Calculated properties

## interstitial H in amorphous In-Mg oxide (In:Mg = 5:1), 145-atom sample no. 5
HISS + transition-state theory with r2SCAN prefactors results
remark: a learned potential made the glass; the activation energy is too high, to judge by measurements on In-Ga-Zn oxides
log10 D (cm²/s) at 100 °C, q = +1: -16.7
log10 D (cm²/s) at 200 °C, q = +1: -13.7
log10 D (cm²/s) at 300 °C, q = +1: -11.7
log10 D (cm²/s) at 400 °C, q = +1: -10.3

## interstitial hydrogen in amorphous indium tungsten zinc oxide (In:W:Zn = 3:1:2), 155-atom sample no. 3
HSE06 (relaxed in HSE06) + transition-state theory with r2SCAN prefactors results
remark: a learned potential made the glass; the activation energy is too high, to judge by measurements on In-Ga-Zn oxides
log10 D (cm²/s) at 100 °C, q = +1: -18.1
log10 D (cm²/s) at 200 °C, q = +1: -14.6
log10 D (cm²/s) at 300 °C, q = +1: -12.3
log10 D (cm²/s) at 400 °C, q = +1: -10.7

## interstitial hydrogen in amorphous indium tin zinc oxide (In:Sn:Zn = 4:1:1), 150-atom sample no. 3
HSE06 (relaxed in HSE06) + transition-state theory with r2SCAN prefactors results
remark: a learned potential made the glass; the activation energy is too high, to judge by measurements on In-Ga-Zn oxides; the highest saddle's energy is only estimated
log10 D (cm²/s) at 100 °C, q = +1: -17.6
log10 D (cm²/s) at 200 °C, q = +1: -14.0
log10 D (cm²/s) at 300 °C, q = +1: -11.7
log10 D (cm²/s) at 400 °C, q = +1: -10.1

## H interstitial in an amorphous Ga-Zn mixed oxide (Ga:Zn = 2:1 by moles of metal), mean over samples
HSE06 (relaxed in HSE06) + transition-state theory with r2SCAN prefactors results
remark: a learned potential made the glass; the activation energy is too high, to judge by measurements
log10 D (cm²/s) at 100 °C, q = +1: -17.5

## H interstitial in an amorphous In-Hf mixed oxide (In:Hf = 5:1 by moles of metal), 155-atom sample no. 4
r2SCAN + transition-state theory results
remark: a learned potential made the glass; the activation energy is too high, to judge by measurements on In-Ga-Zn oxides
log10 D (cm²/s) at 100 °C, EF at the CBM, with trapping in charge state -1: -17.3
log10 D (cm²/s) at 200 °C, EF at the CBM, with trapping in charge state -1: -14.0
log10 D (cm²/s) at 300 °C, EF at the CBM, with trapping in charge state -1: -11.8
log10 D (cm²/s) at 400 °C, EF at the CBM, with trapping in charge state -1: -10.2

## H interstitial in an amorphous Sn-Zn mixed oxide (Sn:Zn = 1:1 by moles of metal), 155-atom sample no. 6
r2SCAN + transition-state theory results
remark: a learned potential made the glass; the activation energy is too high, to judge by measurements on In-Ga-Zn oxides
log10 D (cm²/s) at 100 °C, q = +1: -16.3
log10 D (cm²/s) at 200 °C, q = +1: -13.1
log10 D (cm²/s) at 300 °C, q = +1: -11.1
log10 D (cm²/s) at 400 °C, q = +1: -9.7

## an O vacancy in amorphous In-Ga-Zn oxide (In:Ga:Zn = 3:2:1), 174-atom sample no. 8
HISS + transition-state theory with r2SCAN prefactors results
remark: a learned potential made the glass; not checked against measurements
log10 D (cm²/s) at 100 °C, q = +2: -23.4
log10 D (cm²/s) at 200 °C, q = +2: -18.6
log10 D (cm²/s) at 300 °C, q = +2: -15.6

## interstitial H in amorphous In-W oxide (In:W = 5:1), 165-atom sample no. 5
HSE06 (relaxed in HSE06) + transition-state theory with r2SCAN prefactors results
remark: a learned potential made the glass; the activation energy is too high, to judge by measurements on In-Ga-Zn oxides
log10 D (cm²/s) at 100 °C, q = +1: -15.1
log10 D (cm²/s) at 200 °C, q = +1: -12.3
log10 D (cm²/s) at 300 °C, q = +1: -10.4
log10 D (cm²/s) at 400 °C, q = +1: -9.1